1. Cs4TeHI in I4mm: DFT-PBEsol (remark: doubtful) hole mass (harmonic mean over directions) 2.044 m_e
2. La9ScSn2 in P4/mmm: DFT-PBEsol density of states within about 0.4 eV of the Fermi level 1.281 states/eV per atom
3. CdHg2S3 in Cmc21: DFT (LDA) volume 24.6 Å³ per atom
4. RbKAuBr4 in Pmmm: DFT-r2SCAN transverse speed of sound in a polycrystal 1.278 km/s, elastic Debye temperature 128.1 K
5. TaPd in P4/nmm, Na-on-Ta substitution (Na_Ta), site fraction 1/16: DFT-PBEsol density of states within about 0.4 eV of the Fermi level 0.494 states/eV per atom
6. (100)-oriented CaPdPtGe2 surface in I-4m2, t_film = 8.6 Å: DFT-HSE06 work function 3.94 eV
7. LaLuNb2O8 in P2, neutral O vacancy (V_O) (site 2 of 4), 24-site supercell: DFT-HSE06 calculated widest gap near the Fermi level 2.831 eV, calculated gap between filled and empty levels 1.833 eV
8. Ag2GaAl6 in C2/m, neutral Ne in an interstitial position (Ne_i), 27-site supercell: DFT-r2SCAN largest shift of a host atom 2.663 Å